| Crystal | Space group | System | Method | Remark | Result | lab value |
|---|---|---|---|---|---|---|
| MgLi2TiSe4 | I-4 | - | r2SCAN+D3(BJ)-ATM | - | mean clamped-ion dielectric constant 4.929; isotropically averaged refractive index n(λ → ∞) 2.220; birefringence Δn (n_e − n_o) 0.041 | - |
| RbCsAg3AuAs2 | Cm | on the lattice of RbCsAg3AuP2 | r2SCAN | doubtful | mean clamped-ion dielectric constant 7.968; isotropically averaged refractive index n(λ → ∞) 2.823 | - |
| monoclinic Li4AgAu3Te4 | C2/m, no. 12 | - | PBEsol | - | mean clamped-ion dielectric constant 10.18; isotropically averaged refractive index n(λ → ∞) 3.191 | - |
| NaCuC2 | P4/mmm | +1% uniaxial strain along [100] | PBEsol | doubtful | mean clamped-ion dielectric constant 4.856; isotropically averaged refractive index n(λ → ∞) 2.204 | - |
| KTlS | P3m1 | - | r2SCAN | - | mean clamped-ion dielectric constant 5.081; isotropically averaged refractive index n(λ → ∞) 2.254 | - |
| trigonal K2LiInCl6 | P-3m1, no. 164 | - | PBEsol | - | mean clamped-ion dielectric constant 2.824; isotropically averaged refractive index n(λ → ∞) 1.681; birefringence Δn (n_e − n_o) -0.004 | - |
| tetragonal RbNaMg2P2 | P4mm, no. 99 | - | PBEsol | doubtful | mean clamped-ion dielectric constant 6.685; isotropically averaged refractive index n(λ → ∞) 2.586 | - |
| SrAl2Te4 | I422 | - | r2SCAN+D3(BJ) | - | mean clamped-ion dielectric constant 6.602; isotropically averaged refractive index n(λ → ∞) 2.569 | - |
| rhombohedral Bi6WO12 | R-3, no. 148 | - | r2SCAN | - | mean clamped-ion dielectric constant 6.025; isotropically averaged refractive index n(λ → ∞) 2.455; birefringence Δn (n_e − n_o) 0.010 | - |
| NaScBi2O6 | R3 | - | LDA | doubtful | mean clamped-ion dielectric constant 6.537; isotropically averaged refractive index n(λ → ∞) 2.557 | - |
| monoclinic K4InI3Br2 | C2/m, no. 12 | - | r2SCAN | - | mean clamped-ion dielectric constant 3.222; isotropically averaged refractive index n(λ → ∞) 1.795 | - |
| TlI | Fm-3m | - | SOGGA | - | mean clamped-ion dielectric constant 6.816; isotropically averaged refractive index n(λ → ∞) 2.611; birefringence Δn (n_e − n_o) 0.000 | TlI (Cmcm): electronic permittivity = 7.7 (square of refractive index, labelled sodium D line), refractive index = 2.72 (at 650 nm, 298 K) |
| trigonal Ga4P3As | P3m1, no. 156 | - | r2SCAN+D4 | - | mean clamped-ion dielectric constant 9.586; isotropically averaged refractive index n(λ → ∞) 3.096 | - |
| NaRhSe2 | R-3m | on the lattice of NaRhS2 | PBEsol | doubtful | mean clamped-ion dielectric constant 15.03; isotropically averaged refractive index n(λ → ∞) 3.876 | - |
| kesterite Li2CuPS4 | - | - | PBEsol | - | mean clamped-ion dielectric constant 5.806; isotropically averaged refractive index n(λ → ∞) 2.409; birefringence Δn (n_e − n_o) 0.150 | - |
| triclinic MgGa2TeSe3 | P1, no. 1 | - | PBEsol | - | mean clamped-ion dielectric constant 7.493; isotropically averaged refractive index n(λ → ∞) 2.737 | - |
| orthorhombic GaAl3P3As | Amm2, no. 38 | - | PBEsol | doubtful | mean clamped-ion dielectric constant 9.282; isotropically averaged refractive index n(λ → ∞) 3.047 | - |
| tetragonal MgIn2ZrN4 | I-42m, no. 121 | - | LDA | - | mean clamped-ion dielectric constant 6.640; isotropically averaged refractive index n(λ → ∞) 2.577; birefringence Δn (n_e − n_o) 0.039 | - |
| trigonal Ca2Zn4S5Se | P3m1, no. 156 | - | r2SCAN | - | mean clamped-ion dielectric constant 4.951; isotropically averaged refractive index n(λ → ∞) 2.225 | - |
| orthorhombic Ba2SbAsO7 | Imma, no. 74 | - | r2SCAN+D3(BJ) | - | mean clamped-ion dielectric constant 4.194; isotropically averaged refractive index n(λ → ∞) 2.048 | - |
| cubic magnesium indium selenide | Fd-3m, no. 227 | - | r2SCAN+D3(BJ) | - | mean clamped-ion dielectric constant 6.837; isotropically averaged refractive index n(λ → ∞) 2.615; birefringence Δn (n_e − n_o) 0.000 | - |
| orthorhombic Al5As3Se3 | Pmm2, no. 25 | - | HLE16 | - | mean clamped-ion dielectric constant 6.100; isotropically averaged refractive index n(λ → ∞) 2.470 | - |
| MgCdZn2Te4 | Cm | - | PBEsol | doubtful | mean clamped-ion dielectric constant 8.047; isotropically averaged refractive index n(λ → ∞) 2.837 | - |
| Ca3WO6 | C2/m | - | AK13 | - | mean clamped-ion dielectric constant 3.809; isotropically averaged refractive index n(λ → ∞) 1.952 | - |
| Na2TeBr3Cl3 | Cm | - | r2SCAN | - | mean clamped-ion dielectric constant 3.485; isotropically averaged refractive index n(λ → ∞) 1.867 | - |
| triclinic B6As3PSb2 | P1, no. 1 | - | r2SCAN | - | mean clamped-ion dielectric constant 9.956; isotropically averaged refractive index n(λ → ∞) 3.155 | - |
| rhombohedral Ir4P4Te3S | R3, no. 146 | - | PBEsol | - | mean clamped-ion dielectric constant 17.55; isotropically averaged refractive index n(λ → ∞) 4.190 | - |
| SrSnO3 | Imma | +0.75% shear strain between [010] and [100] | EV93 | - | mean clamped-ion dielectric constant 4.087; isotropically averaged refractive index n(λ → ∞) 2.022 | - |
| monoclinic Cu2InGaO4 | C2/m, no. 12 | - | PBEsol | doubtful | mean clamped-ion dielectric constant 5.670; mean phonon thermal conductivity κ_ph at a temperature of 300 K 15.68 W/(m·K); mean phonon thermal conductivity κ_ph at 300 K, excluding phonon-isotope scattering 15.81 W/(m·K); isotropically averaged refractive index n(λ → ∞) 2.381 | - |
| tetragonal tristrontium silicate | I4/mcm, no. 140 | - | SG4 | - | mean clamped-ion dielectric constant 3.538; isotropically averaged refractive index n(λ → ∞) 1.881; birefringence Δn (n_e − n_o) -0.002 | Sr3SiO5 (P4/ncc): refractive index = 1.785 (at 589 nm, least principal value) |
| Zn2Ge3O8 | C2/m | - | r2SCAN | - | mean clamped-ion dielectric constant 3.729; isotropically averaged refractive index n(λ → ∞) 1.931 | - |
| orthorhombic NH4At | Imm2, no. 44 | -2% (001) biaxial strain | r2SCAN | - | mean clamped-ion dielectric constant 3.122; isotropically averaged refractive index n(λ → ∞) 1.767 | - |